DFT results

Task: estimate the optB88-vdW result for NbP [P-6m2].
Answer: min. optical phonon freq. at Γ (imag. as negative) 308.1 cm-1

Q: What does LAK give for ordered Ta0.5Nb0.5O2 [#14]?
A: The atomic volume is 12.1 Å^3/atom.

Q: What does LAK give for Cd3Pb [#166]?
A: The atomic volume is 27.9 Å^3/atom.

Task: estimate the DFT-PBE result for ordered Si0.5Ge0.5 [#44].
Answer: maximum distance from Si to its first-shell neighbors 2.442 Å

Task: estimate the revPBE result for Hf2N2S [#194] (-4.5% biaxial strain parallel to (0001)).
Answer: hole effective mass m_h* harmonically averaged over directions 0.414 m_e, E(ε) − E(0) 71.83 meV per atom and direction-averaged in-plane stress σ_ip (positive for tension) -18.65 GPa

Q: What does DFT-PBEsol give for Fe9PtPd2 [#123] (+1% biaxial strain parallel to (001))?
A: The atomic volume is 12.5 Å^3/atom.

Q: What does hybrid DFT (HSE06) give for a 2D slab of indium(II) sulfide (InS) (uniaxially strained in-plane by -1.6%, normal to a shortest lattice vector)?
A: The ionization potential (IP) is 6.92 eV.

Task: estimate the TASK result for ordered Ga0.25Al0.75N [#115] (-3.6% biaxial strain parallel to (110)).
Answer: electron effective mass m* 0.36 m_e